Calculated properties

Q: What does optB88-vdW//rev-vdW-DF2 give for the loss of one O atom from adsorbed HCHO to the Ru(0001) surface, leaving CH2* and O*, at a C2H5 precoverage of 5.9 per nm² (surface cell area 1.02 nm²) (remark: the same calculation in rev-vdW-DF2 missed its lab check on clean surfaces' barriers; the layer rearranges into a higher form than its reference, and a lower one may exist)?
A: The reverse activation barrier from the separately adsorbed products is 1.81 eV.

Task: estimate the r2SCAN+rVV10 result for wz-Al0.67Sc0.33N:Ca,Hf with 4.17% Ca and 4.17% Hf as percentages of all cation sites (fully relaxed Al28Sc16Hf2Ca2N48 supercell, one special quasi-random structure) (remark: not checked against measurements).
Answer: lattice constant a 3.314 Å and c-axis lattice parameter 5.016 Å

Task: estimate the HSE06 on r2SCAN geometries result for a Ga atom (bonded to 4 O; 3.05 Å from the defect) at interstitial H (charge -1; as H on metal; nearest metals Zn at 1.6 Å, In at 2.0 Å, In at 2.7 Å, Ga at 3.1 Å and In at 3.4 Å) in a-InGaZnO (In:Ga:Zn = 3:1:1) (remark: such values missed their lab check; a learned potential made the glass; usually not the lowest form at this charge).
Answer: nuclear quadrupole coupling constant C_Q of ⁷¹Ga 23.6 MHz

Q: What does LAK on r2SCAN geometries give for an O atom (bonded to 4 Zn; 3.22 Å from the defect) at an O vacancy (charge +2; the missing O was bonded to 4 Zn; nearest metals Zn at 2.0 Å, Zn at 2.1 Å, Zn at 2.3 Å, Zn at 2.5 Å and Zn at 3.3 Å) in amorphous oxide of In and Zn in the atomic ratio 1:5 (remark: such values missed their lab check; a learned potential made the glass; includes a lasting rearrangement of the glass)?
A: The electric quadrupole coupling constant C_Q of the O-17 nucleus is -2.08 MHz.

Task: estimate the ωB97M-V/SMD//B3LYP-D4 result for the third transition state in the aqueous cleavage of the Si-N bond of SiF3-NHSiF3 (a cluster model of silicon nitride) by HF with H3O⁺ (3 further explicit waters, etchant at 1 mol/L, its parts already together, associative path; at this point: Si-N breaks).
Answer: Wiberg bond index of the Si–N bond to the leaving group 0.15, IAO charge on the central Si atom 2.14 e and charge of the departing N atom in the intrinsic atomic orbital basis -1.04 e

Task: estimate the ωB97M-V//r2SCAN+rVV10 result for the reaction In* + F* + Hdmae(g) → In(dmae)* + HF(g) (dmae = 2-dimethylaminoethoxide) at a top In atom (originally bonded to 6 F) on InF3 surface with (01-12) orientation (1.17 nm² surface cell) (remark: not checked against measurements).
Answer: ΔE of ligand uptake -0.81 eV

Task: estimate the PBEsol on r2SCAN+rVV10 geometries result for substitutional tungsten at the Hf site in the 180° polarization domain wall lying on (100) in Pca2_1 HfO2 (same tetragonal distortion in both domains, no polar-layer offset, q = +2, defect at nonpolar parent coordinates (0, 0, 0), 51 Å² of DW per defect) (remark: not checked against measurements; uncorrected for its images' field, which can attract the wall).
Answer: defect energy offset between the two domains, magnitude 0.007 eV

Q: What does LAK on r2SCAN geometries give for an In atom (bonded to 5 O at 2.09 to 2.19 Å) in a-InGaZnO (In:Ga:Zn = 1:2:1) (quenched, defect-free, sample ID 8) (remark: such values missed their lab check, which had only other elements; a learned potential made the glass)?
A: The ¹¹⁵In nuclear quadrupole coupling constant (C_Q) is 248 MHz.

Q: What does RPBE//rev-vdW-DF2 give for the H2 adsorbate on the RhAl(110) slab with mixed Al–Rh termination and a pre-existing adlayer of 8.9 CH3 units per nm² (surface cell area 1.01 nm²) (remark: a rough estimate, and no saddle)?
A: The energy required to push the molecule through the adsorbed layer, relative to the gas is 0.70 eV.

Q: What does HSE06 give for O interstitial near the amorphous Al2O3/amorphous In3GaZn2O8 interface (2.7 Å into the amorphous In3GaZn2O8 from interface 1, bonded to 1 In + 1 O + 1 Zn at charge +1, bonded to 2 Ga + 1 In at charge -2, Fermi level at the VBM of amorphous In3GaZn2O8, against O2 molecules) (remark: one site in one model; the defect moves or rebonds away from this site; not converged with the cell's size; not checked against measurements)?
A: The E_form(q = 0) is 0.95 eV.

Task: estimate the PBEsol on rescaled r2SCAN geometries result for a suspended 0.43 nm diameter [110]-oriented nanowire of HfN in #225 (4-atom Hf2N2 repeat unit, competing non-spin-polarized state) (remark: not checked against measurements; another spin state competes).
Answer: ballistic conductance per unit cross-sectional area along the wire at 300 K 2.15 ×10¹⁵ S/m²

Task: estimate the rev-vdW-DF2 result for an adlayer of Cp on Rh(100) (1.82 nm² cell) (remark: not checked against measurements).
Answer: integral formation energy per adsorbate at 0.6 nm⁻², CH4(g)/H2(g) references 3.13 eV, integral formation energy per adsorbate at 1.1 nm⁻², CH4(g)/H2(g) references 3.15 eV, integral formation energy per adsorbate at 1.7 nm⁻², CH4(g)/H2(g) references 3.19 eV, integral formation energy per adsorbate at 2.2 nm⁻², CH4(g)/H2(g) references 3.23 eV, integral formation energy per adsorbate at 2.8 nm⁻², CH4(g)/H2(g) references 3.28 eV and integral formation energy per adsorbate at 3.3 nm⁻², CH4(g)/H2(g) references 3.78 eV

Task: estimate the PBEsol on HSE06 geometries result for a Re substitutional on Si in alpha-quartz SiO2 (charge +1, spin 1, about C2 symmetry, nucleus: Re with 4 O at 1.82 to 1.83 Å, part of the defect and with the most spin).
Answer: integrated spin magnetization in the atom's Voronoi volume 1.276 electrons

Q: What does G0W0@ωB97X-D3(BJ)//ωB97X-D3(BJ) give for gaseous Te(OMe)2 (name: dimethoxotellurium) (remark: not checked against measurements)?
A: The ionisation energy of occupied level 2, counted from the highest, degenerate levels grouped is 10.7 eV, the ionisation energy of occupied level 3, counted from the highest, degenerate levels grouped is 11.9 eV, the ionisation energy of occupied level 4, counted from the highest, degenerate levels grouped is 14.1 eV, the ionisation energy of occupied level 5, counted from the highest, degenerate levels grouped is 15.4 eV, the ionisation energy of occupied level 6, counted from the highest, degenerate levels grouped is 15.4 eV and the ionisation energy of occupied level 7, counted from the highest, degenerate levels grouped is 15.9 eV.

Task: estimate the r2SCAN+rVV10 result for polar o-HfO2 co-doped on the cation sublattice with Sc (12.5%) and Mo (6.25%) (fully relaxed Hf26Sc4Mo2O64 supercell, one special quasi-random structure).
Answer: V per cation 33.00 Å3 and mean anion polar displacement (fluorite reference) 0.268 Å

Task: estimate the harmonic transition-state theory on r2SCAN+rVV10//rev-vdW-DF2 result for the elementary step SiI3OH* → SiI3* + OH* over the Si termination of hexagonal MoSi2(10-11) (remark: the same calculation in rev-vdW-DF2 missed its lab check on barriers; the surface itself rearranges; an adsorbate has partly split).
Answer: lg(k_rev/s⁻¹) at 300 °C, site-normalised, unit coverages -5.3

Task: estimate the r2SCAN ΔSCF result for an O atom (neighbours In at 2.10 Å (which has 5 O), In at 2.13 Å (5 O), In at 2.20 Å (5 O); 2.62 Å from the defect) at an O vacancy holding one H (charge +1; as H on metal; the missing O was bonded to 4 In; nearest metals In at 2.1 Å, In at 2.2 Å, In at 2.4 Å, In at 2.8 Å and Zn at 3.7 Å) in amorphous oxide of In and Zn in the atomic ratio 2:1 (remark: not checked against measurements; a learned potential made the glass; the structure isn't a minimum in HSE06; without the cell's charged background, about 0.2 eV higher per unit of positive charge).
Answer: oxygen 1s core-level binding energy minus its mean value in the film without defects 0.31 eV

Task: estimate the RPBE//rev-vdW-DF2 result for Me-amd adsorbed on Co/Si-terminated CoSi2(110) (Me-amd: N,N'-dimethylacetamidinate) (remark: the same calculation in rev-vdW-DF2 missed its lab check).
Answer: formation energy (gas-phase references: CH4, NH3, H2) 4.65 eV

Task: estimate the r2SCAN on r2SCAN+rVV10 geometries result for a surface O atom (bonded to 3 Zr, and to S of the adsorbate; 0.7 Å below the adsorbate-free surface's top heavy atom) beside reacted SOCl2 (split into OS (on O and Zr), HCl (with H from the slab, on Zr) and Cl (on Zr)) on hydroxylated (-111) surface of monoclinic ZrO2 with 4.5 bridging OH groups per nm² (0.75 nm⁻² coverage) (remark: other products may be lower).
Answer: ground-state Bader charge of O -1.34 e and Bader charge of O with the core hole (hole charge included) -0.81 e

Q: What does ωB97M-V/SMD//B3LYP-D4 give for Ge–O bond cleavage in Ge(SiH3)3-OH (a cluster model of SiGe) by H3PO4 in aqueous solution (3 more waters included explicitly, 1 mol dm⁻³ etchant, proceeds directly with no adduct) (remark: this method missed its lab check)?
A: The Gibbs energy of activation at 25 °C taken as the largest increase from the reactants or any preceding minimum is 50.3 kJ mol⁻¹, the log10 of the per-bond transition state theory rate in s⁻¹ at 25 °C in 1 M etchant is 4.0 and the Eyring log(k_2/M⁻¹ s⁻¹) per bond at 25 °C and infinite dilution is 4.0.

Q: What does LDA on r2SCAN+rVV10 geometries give for a shorted capacitor of polar (Pca21) Hf0.5Zr0.5O2 (001) between O-ended RuO2(100) electrodes (8 cation planes thick, ordered alloy, rutile RuO2 strained to fit the film, abrupt single-domain model, polarization counted from cubic fluorite, with 1/2 N added for each outermost cation at its top interface, at the top electrode) (remark: the same calculation in r2SCAN+rVV10 missed its lab check; sensitive to spin; includes any change in the interface's bonding)?
A: The electron barrier with polarization pointing away from the electrode minus that with it pointing toward the electrode is 0.03 eV.

Task: estimate the DD-PBE0 on HSE06 geometries result for the Y-La pair (Y_Hf–La_Hf) in zircon-type HfSiO4 (charge 0, spin 1, about C1 symmetry, nucleus: O with 1 Si at 1.66 Å and 2 Hf at 2.18 to 2.29 Å, 2.26 Å from the atom with the most spin) (remark: the defect's images may have set the spin's place).
Answer: isotropic part of the ¹⁷O hyperfine tensor -26.7 MHz, A_dip(¹⁷O) (A∥ = A_iso + 2A_dip) -27.3 MHz, ¹⁷O quadrupole coupling constant 4.02 MHz and integrated spin magnetization in the atom's Voronoi volume 0.324 electrons

Task: estimate the r2SCAN ΔSCF on r2SCAN+rVV10 geometries result for an O atom (in C2H6InO; bonded to H and In, and to Zn of the surface) of the adsorbed product of the step O-InEt2* + H2O → O-InEt(OH)* + C2H6 (earlier: InEt3 binds at O-H and loses Et as C2H6) on hydroxylated wurtzite ZnO(0001), with 5.6 bridging OH per nm² (coverage 0.92 per nm²) (remark: its lab check passed, but had no case like this; the slab has an unscreened polarization field; the product may have lower forms).
Answer: final-state relaxation term in BE(O 1s) − BE(substrate O 1s) 1.01 eV

Q: What does r2SCAN with semicore states give for the 60 Zn atoms in amorphous oxide of Ga and Zn in the atomic ratio 1:5 (quenched, defect-free, sample ID 4) (remark: such values missed their lab check; a learned potential made the glass)?
A: The absolute zinc-67 quadrupolar coupling C_Q averaged over all zinc atoms is 23.6 MHz, the mean absolute ⁶⁷Zn C_Q of the 4 ZnO3 sites is 55.3 MHz, the mean absolute ⁶⁷Zn C_Q of the 53 ZnO4 sites is 21.1 MHz and the mean absolute ⁶⁷Zn C_Q of the 3 ZnO5 sites is 24.2 MHz.

Task: estimate the HSE06 result for the N-Ti pair (N_i–Ti_Si) in 4H-SiC (most stable configuration of each charge state) (remark: the spin is unsure; not checked against measurements).
Answer: lowest principal value of the force dipole tensor at defect charge q = +1, Fermi level at the top of the valence band (positive when it dilates the crystal) 13.5 eV, intermediate principal double-force moment of the defect (elastic dipole, positive = expansive), charge +1, Fermi level at the top of the valence band 15.8 eV and highest principal component of the elastic dipole tensor, P_max (charge state +1, Fermi level at the valence band maximum, positive for expansion of the host) 30.0 eV

Q: What does ωB97M-V/C-PCM//B3LYP-D4 give for the aqueous oxidation of the Si-Si bond of SiH3-SiH3 (a cluster model of silicon) by H2O2 with HCl (3 further explicit waters, etchant at 1 mol/L, its parts already together, multistep oxidation) (remark: this method missed its lab check; the change with temperature is unreliable; the vibrations don't confirm a saddle)?
A: The per-bond log10 TST rate (rate in s⁻¹) for 1 M preassociated etchant at T = 80 °C is -9.9.

Q: What does ωB97X-D3(BJ) give for the exit-channel complex of the gas-phase Ta(CH3O)5 + Si2H6 → Ta(CH3O)4(SiH3) + SiH3OCH3 silylation (in the singlet electronic state)?
A: The entropy change from the isolated reactants at 298 K and 1 bar is -187.9 J/(mol K), the length of the additional O-Si bond between the two reactants is 1.96 Å, the MBO(O–Si) for the additional bond between reactants 1 and 2 is 0.50 and the Hirshfeld charge of the first reactant fragment is 0.26 e.

Q: What does HSE06 on r2SCAN geometries give for BAs in #216 (stretched along [111] with all other stress components relaxed to a constant 8 GPa hydrostatic pressure, stress and strain in excess of their hydrostatic values) (remark: on a coarse k-mesh that may miss the band edges)?
A: The E_g at σ_max(r2SCAN) is 0.55 eV.

Q: What does LC-ωPBE-D3(BJ)/SMD//B3LYP-D4 give for the attack of aqueous OH⁻ that breaks the Si–Si bond of the Si cluster model SiH3-SiH3 (with 4 extra explicit water molecules and 1 M etchant, via an associative route) (remark: this method missed its lab check)?
A: The G_rel of the reactant complex (RC) at 25 °C, with the infinitely separated reactants set to zero is 29.5 kJ mol⁻¹, the ΔG_TS1 relative to the sum of the isolated reactants (Si–O bond making, T = 25 °C) is 48.0 kJ mol⁻¹, the free energy of intermediate 1 (adduct) at 25 °C with respect to the separated reactants is 39.4 kJ mol⁻¹, the ΔG_TS2 (Si-Si breaking, T = 25 °C, relative to the free reactants) is 60.8 kJ mol⁻¹, the Gibbs free energy of the second intermediate (bond cleaved, new group on the central atom) relative to the separated reactants at 25 °C is 45.3 kJ mol⁻¹ and the G(TS3, H transfer) − G(isolated reactants) at 25 °C is 43.4 kJ mol⁻¹.

Q: What does rev-vdW-DF2 give for an ordered monolayer of the carboxylic acid C12H24O2 (R-COOH → RCOO* + H*, R = undecyl, H* on a surface anion) on adsorbate-free GaN(10-10) (areal density 3.04 nm⁻², 1-molecule supercell) (remark: not checked against measurements)?
A: The ΔE_rxn per molecule (vs uncoated surface + gas, negative if favourable) is -4.20 eV and the reaction energy per unit area relative to the uncoated surface and gas-phase molecules (negative = favorable) is -12.8 eV/nm².

Q: What does PW6B95-D3(BJ)//ωB97X-D3(BJ) give for the gas-phase oxidative addition Mo(EtCp)2 + HCl → MoH(EtCp)2Cl (remark: the same calculation in ωB97M-V missed its lab check on activation energies)?
A: The Δ‡H at 298 K (triplet PES, referenced to separated reactants) is -5.7 kJ mol⁻¹.

Task: estimate the r²SCAN result for interstitial O near the interface of SiO2 on Si0.75Ge0.25(001) strained to Si (1.7 Å into the Si0.75Ge0.25 from interface 1, bonded to 3 Si at charge +2, bonded to 2 Si at charge 0) (remark: one site in one model; one charge is only metastable; the same calculation in HSE06 missed its lab check).
Answer: thermodynamic charge-state transition energy (+2/0) from the valence band top of Si0.75Ge0.25 -0.83 eV